DFT results

When an O atom (bonded to 3 Ga at 1.87 to 2.02 Å) in non-crystalline In-Ga oxide of metal composition In:Ga = 1:5 (undefected host, quenched structure no. 7) is calculated with HSE06 on r²SCAN geometries (remark: such values missed their lab check; a learned potential made the glass), the oxygen-17 quadrupolar coupling C_Q is 6.88 MHz.

When an O atom (bonded to 2 In and 2 Zn; 2.36 Å from the defect) at an O vacancy holding one H (charge -1; as H on metal; the missing O was bonded to 2 In and 2 Zn; nearest metals Zn at 1.7 Å, In at 1.9 Å, Zn at 2.2 Å, In at 2.4 Å and Zn at 3.3 Å) in amorphous 3:1:1 indium-gallium-zinc oxide is calculated with LAK on r²SCAN geometries (remark: such values missed their lab check; a learned potential made the glass; it may ionize in a larger cell; metals trap two of the electrons, and in HSE06 such forms are almost never as stable as charge +1), the oxygen-17 quadrupolar coupling C_Q is 1.50 MHz.

We ran DFT (r2SCAN) on an O atom (bonded to 1 Ga and 3 Zn at 1.86 to 2.10 Å) in amorphous Ga-Zn oxide (Ga:Zn = 1:5) (defect-free, quenched sample 6) (remark: such values missed their lab check; a learned potential made the glass; the sign means little, as η is near 1) and found that its oxygen-17 quadrupolar coupling C_Q is -2.83 MHz and its asymmetry parameter of the nuclear quadrupole interaction is 1.

When an O atom (bonded to 2 In and 2 Ga; 3.08 Å from the defect) at an O vacancy holding one H (charge +1; as H on metal; the missing O was bonded to 1 In, 1 Ga and 1 Zn; nearest metals Ga at 1.8 Å, Zn at 1.9 Å, In at 2.3 Å, Ga at 3.2 Å and Ga at 3.5 Å) in amorphous 3:2:1 indium-gallium-zinc oxide is calculated with LAK on r²SCAN geometries (remark: such values missed their lab check; a learned potential made the glass), the oxygen-17 quadrupolar coupling C_Q is 2.39 MHz.

When an O atom (bonded to 2 Ga and 1 Zn at 1.84 to 1.99 Å) in amorphous 1:3:2 indium-gallium-zinc oxide (undefected host, quenched structure no. 8) is calculated with HSE06 on r²SCAN geometries (remark: such values missed their lab check; a learned potential made the glass), the oxygen-17 quadrupolar coupling C_Q is 4.21 MHz.

We ran DFT (r2SCAN) on an O atom (bonded to 3 Zn; to 4 Zn without the defect; 1.56 Å from the defect) at interstitial H (charge +1; as a hydroxyl; nearest metals Zn at 2.4 Å, Zn at 2.5 Å, Zn at 2.5 Å, Zn at 2.6 Å and In at 2.7 Å) in amorphous In-Zn oxide (In:Zn = 1:5) (remark: such values missed their lab check; a learned potential made the glass; the sign means little, as η is near 1) and found that its oxygen-17 quadrupolar coupling C_Q is -3.15 MHz and its asymmetry parameter of the nuclear quadrupole interaction is 0.97.

We ran DFT (r2SCAN) on an O atom (bonded to 1 In and 3 Zn at 1.98 to 2.15 Å) in non-crystalline In-Zn oxide of metal composition In:Zn = 1:2 (undefected host, quenched structure no. 4) (remark: such values missed their lab check; a learned potential made the glass) and found that its oxygen-17 quadrupolar coupling C_Q is -1.81 MHz and its asymmetry parameter of the nuclear quadrupole interaction is 0.09.

When an O atom (bonded to 2 Ga and 1 Zn; 1.74 Å from the defect) at interstitial H (charge -1; as a hydroxyl; nearest metals Zn at 2.4 Å, Ga at 2.4 Å, Ga at 2.4 Å, Zn at 2.5 Å and Ga at 2.6 Å) in non-crystalline Ga-Zn oxide of metal composition Ga:Zn = 2:1 is calculated with DFT (r2SCAN) (remark: such values missed their lab check; a learned potential made the glass; metals trap two of the electrons; includes a lasting rearrangement of the glass; the sign means little, as η is near 1), the oxygen-17 quadrupolar coupling C_Q is -3.93 MHz and the asymmetry parameter of the nuclear quadrupole interaction is 0.98.

We ran LAK on r²SCAN geometries on an O atom (bonded to 1 In and 2 Ga; 3.73 Å from the defect) at an O vacancy (charge +2; the missing O was bonded to 1 In and 2 Ga; nearest metals Ga at 2.1 Å, Ga at 2.3 Å, In at 3.2 Å, In at 3.4 Å and Ga at 3.5 Å) in amorphous 1:2:1 indium-gallium-zinc oxide (remark: such values missed their lab check; a learned potential made the glass; the structure isn't a minimum in HSE06; includes a lasting rearrangement of the glass) and found that its oxygen-17 quadrupolar coupling C_Q is 4.42 MHz.

We ran HSE06 on r²SCAN geometries on an O atom (bonded to 3 In at 2.07 to 2.12 Å) (the lower in coupling of 2 such) in amorphous 10:1:1 indium-gallium-zinc oxide (undefected host, quenched structure no. 6) (remark: such values missed their lab check; a learned potential made the glass; the sign means little, as η is near 1) and found that its oxygen-17 quadrupolar coupling C_Q is -5.15 MHz.

When an O atom (bonded to 1 In, 1 Ga and 2 Zn; 2.82 Å from the defect) at interstitial H (charge +1; as a hydroxyl; nearest metals Ga at 2.6 Å, Ga at 2.6 Å, In at 2.7 Å, Zn at 2.8 Å and Ga at 2.8 Å) in amorphous 2:3:1 indium-gallium-zinc oxide is calculated with DFT (r2SCAN) (remark: such values missed their lab check; a learned potential made the glass; includes a lasting rearrangement of the glass), the oxygen-17 quadrupolar coupling C_Q is 2.37 MHz and the asymmetry parameter of the nuclear quadrupole interaction is 0.76.

When an O atom (bonded to 1 In and 2 Ga at 1.81 to 2.28 Å) (the higher in coupling of 2 such) in non-crystalline In-Ga oxide of metal composition In:Ga = 1:2 (undefected host, quenched structure no. 8) is calculated with HSE06 on r²SCAN geometries (remark: such values missed their lab check; a learned potential made the glass), the oxygen-17 quadrupolar coupling C_Q is 6.25 MHz.

When an O atom (bonded to 3 In; 2.93 Å from the defect) at an O vacancy holding one H (charge +1; as H on metal; the missing O was bonded to 1 In and 2 Ga; nearest metals Ga at 1.9 Å, Ga at 2.5 Å, In at 2.6 Å, In at 2.9 Å and Ga at 3.6 Å) in non-crystalline In-Ga oxide of metal composition In:Ga = 2:1 is calculated with HSE06 on r²SCAN geometries (remark: such values missed their lab check; a learned potential made the glass), the oxygen-17 quadrupolar coupling C_Q is 5.55 MHz.

When an O atom (bonded to 2 In and 2 Zn; 2.64 Å from the defect) at interstitial H (charge -1; as H on metal; nearest metals Zn at 1.8 Å, In at 1.9 Å, Zn at 2.3 Å, Zn at 2.9 Å and In at 3.5 Å) in non-crystalline In-Zn oxide of metal composition In:Zn = 2:1 is calculated with DFT (r2SCAN) (remark: such values missed their lab check; a learned potential made the glass; usually not the lowest form at this charge), the oxygen-17 quadrupolar coupling C_Q is 1.51 MHz and the asymmetry parameter of the nuclear quadrupole interaction is 0.81.

When an O atom (bonded to 1 In and 3 Zn; 3.21 Å from the defect) at an O vacancy holding one H (charge +1; as H on metal; the missing O was bonded to 2 In and 2 Zn; nearest metals Zn at 2.0 Å, In at 2.1 Å, In at 2.4 Å, Zn at 2.5 Å and Zn at 3.5 Å) in amorphous 2:1:3 indium-gallium-zinc oxide is calculated with LAK on r²SCAN geometries (remark: such values missed their lab check; a learned potential made the glass), the oxygen-17 quadrupolar coupling C_Q is 1.75 MHz.

We ran DFT (r2SCAN) on an O atom (bonded to 1 Ga and 3 Zn; 3.46 Å from the defect) (the higher in coupling of 2 such) at an O vacancy holding two H (charge +2; as one H on metal and a hydroxyl; the missing O was bonded to 2 Ga and 1 Zn; nearest metals Ga at 1.9 Å, Ga at 1.9 Å, Ga at 2.9 Å, Zn at 3.0 Å and Zn at 3.3 Å) in amorphous Ga-Zn oxide (Ga:Zn = 1:2) (remark: such values missed their lab check; a learned potential made the glass) and found that its oxygen-17 quadrupolar coupling C_Q is -2.12 MHz and its asymmetry parameter of the nuclear quadrupole interaction is 0.47.

When an O atom (bonded to 2 Ga and 1 Zn; 3.57 Å from the defect) at interstitial H (charge -1; as a hydroxyl; nearest metals Ga at 2.3 Å, Zn at 2.4 Å, Ga at 2.6 Å, Ga at 3.1 Å and Zn at 3.2 Å) in non-crystalline Ga-Zn oxide of metal composition Ga:Zn = 5:1 is calculated with DFT (r2SCAN) (remark: such values missed their lab check; a learned potential made the glass; metals trap two of the electrons; the sign means little, as η is near 1), the oxygen-17 quadrupolar coupling C_Q is 4.75 MHz and the asymmetry parameter of the nuclear quadrupole interaction is 0.94.

When an O atom (bonded to 3 In at 2.14 to 2.17 Å) in amorphous In2O3 (defect-free, quenched sample 5) is calculated with HSE06 on r²SCAN geometries (remark: such values missed their lab check; a learned potential made the glass; the sign means little, as η is near 1), the oxygen-17 quadrupolar coupling C_Q is 5.17 MHz.

We ran HSE06 on r²SCAN geometries on an O atom (bonded to 1 Ga and 2 Zn; 3.82 Å from the defect) at interstitial H (charge -1; as a hydroxyl; nearest metals Zn at 2.6 Å, Zn at 2.7 Å, In at 3.0 Å, Ga at 3.5 Å and In at 3.8 Å) in low-density a-InGaZnO4 (ρ = 4.75 g/cm³) (remark: such values missed their lab check; a learned potential made the glass; the structure isn't a minimum in HSE06; metals trap two of the electrons, and in HSE06 such forms are almost never as stable as charge +1; includes a lasting rearrangement of the glass) and found that its oxygen-17 quadrupolar coupling C_Q is 5.82 MHz.

When an O atom (bonded to 2 In and 2 Zn; 3.44 Å from the defect) at an O vacancy with one H 4.1 Å away (charge -1; as H on metal; the missing O was bonded to 2 In and 2 Zn; the metals nearest to the vacant site are Zn at 1.6 Å, In at 1.8 Å, In at 2.5 Å, In at 3.1 Å and Zn at 3.3 Å) in amorphous In-Zn oxide (In:Zn = 1:1) is calculated with HSE06 on r²SCAN geometries (remark: such values missed their lab check; a learned potential made the glass; metals trap two of the electrons, and in HSE06 such forms are almost never as stable as charge +1; the sign means little, as η is near 1), the oxygen-17 quadrupolar coupling C_Q is 2.96 MHz.

We ran HSE06 on r²SCAN geometries on an O atom (bonded to 1 In and 3 Ga; 3.32 Å from the defect) at interstitial H (charge +1; as a hydroxyl; nearest metals Zn at 2.5 Å, Ga at 2.5 Å, Ga at 2.6 Å, Zn at 2.6 Å and Ga at 2.7 Å) in amorphous In-Ga-Zn oxide (In:Ga:Zn = 1:4:1) (remark: such values missed their lab check; a learned potential made the glass) and found that its oxygen-17 quadrupolar coupling C_Q is 4.16 MHz.

When an O atom (bonded to 1 Ga and 3 Zn; 2.61 Å from the defect) at interstitial H (charge +1; as a hydroxyl; nearest metals Zn at 2.4 Å, In at 2.7 Å, In at 2.7 Å, In at 2.8 Å and Zn at 2.9 Å) in amorphous 2:1:2 indium-gallium-zinc oxide is calculated with DFT (r2SCAN) (remark: such values missed their lab check; a learned potential made the glass; the sign means little, as η is near 1), the oxygen-17 quadrupolar coupling C_Q is -1.96 MHz and the asymmetry parameter of the nuclear quadrupole interaction is 0.98.

When an O atom (bonded to 2 In and 1 Zn; to 2 In and 2 Zn without the defect; 2.78 Å from the defect) at interstitial H (charge -1; as a hydroxyl; nearest metals Ga at 2.4 Å, In at 2.5 Å, Ga at 2.5 Å, Zn at 2.6 Å and Zn at 2.6 Å) in amorphous 5:1:6 indium-gallium-zinc oxide is calculated with DFT (r2SCAN) (remark: such values missed their lab check; a learned potential made the glass; it may ionize in a larger cell; metals trap two of the electrons, and in HSE06 such forms are almost never as stable as charge +1; includes a lasting rearrangement of the glass), the oxygen-17 quadrupolar coupling C_Q is 4.91 MHz and the asymmetry parameter of the nuclear quadrupole interaction is 0.87.

We ran LAK on r²SCAN geometries on an O atom (bonded to 4 In; 3.29 Å from the defect) at an O vacancy (charge 0; the missing O was bonded to 4 In; nearest metals In at 1.5 Å, In at 2.2 Å, In at 2.2 Å, In at 2.5 Å and In at 3.7 Å) in non-crystalline In-Ga oxide of metal composition In:Ga = 3:1 (remark: such values missed their lab check; a learned potential made the glass) and found that its oxygen-17 quadrupolar coupling C_Q is -2.06 MHz.

When an O atom (bonded to 3 In and 1 Zn; 3.09 Å from the defect) at interstitial H (charge +1; as a hydroxyl; nearest metals In at 2.4 Å, In at 2.4 Å, Ga at 2.4 Å, Zn at 2.6 Å and Zn at 3.2 Å) in amorphous 3:1:2 indium-gallium-zinc oxide is calculated with LAK on r²SCAN geometries (remark: such values missed their lab check; a learned potential made the glass), the oxygen-17 quadrupolar coupling C_Q is -1.01 MHz.

When an O atom (bonded to 3 In and 2 Zn; 2.94 Å from the defect) at interstitial H (charge -1; as H on metal; nearest metals Zn at 1.7 Å, In at 1.9 Å, In at 3.1 Å, Zn at 3.2 Å and In at 3.2 Å) in amorphous 4:1:1 indium-gallium-zinc oxide is calculated with DFT (r2SCAN) (remark: such values missed their lab check; a learned potential made the glass; usually not the lowest form at this charge), the oxygen-17 quadrupolar coupling C_Q is 2.02 MHz and the asymmetry parameter of the nuclear quadrupole interaction is 0.75.

When an O atom (neighbours Ga at 1.80 Å (which has 4 O), Zn at 1.91 Å (4 O), Zn at 1.91 Å (4 O); 3.32 Å from the defect) at an O vacancy (charge +2; the missing O was bonded to 1 Ga and 2 Zn; nearest metals Zn at 2.5 Å, Zn at 2.5 Å, Ga at 2.8 Å, Ga at 3.1 Å and Ga at 3.4 Å) in non-crystalline Ga-Zn oxide of metal composition Ga:Zn = 1:1 is calculated with LAK on r²SCAN geometries (remark: such values missed their lab check; a learned potential made the glass; includes a lasting rearrangement of the glass), the oxygen-17 quadrupolar coupling C_Q is 4.64 MHz and the asymmetry parameter of the nuclear quadrupole interaction is 0.54.

When an O atom (bonded to 4 In; 3.08 Å from the defect) at interstitial H (charge +1; as a hydroxyl; nearest metals In at 2.5 Å, In at 2.6 Å, In at 2.7 Å, In at 2.8 Å and Zn at 2.9 Å) in non-crystalline In-Zn oxide of metal composition In:Zn = 5:1 is calculated with HSE06 on r²SCAN geometries (remark: such values missed their lab check; a learned potential made the glass), the oxygen-17 quadrupolar coupling C_Q is -1.57 MHz.

We ran HSE06 on r²SCAN geometries on an O atom (bonded to 3 In and 1 Ga; 2.65 Å from the defect) at an O vacancy with one H 3.2 Å away (charge -1; as H on metal; the missing O was bonded to 3 In and 1 Ga; the metals nearest to the vacant site are Ga at 1.7 Å, In at 1.8 Å, In at 2.5 Å, Ga at 3.6 Å and Ga at 3.7 Å) in amorphous In-Ga oxide (In:Ga = 1:1) (remark: such values missed their lab check; a learned potential made the glass; metals trap two of the electrons, and in HSE06 such forms are almost never as stable as charge +1) and found that its oxygen-17 quadrupolar coupling C_Q is -2.06 MHz.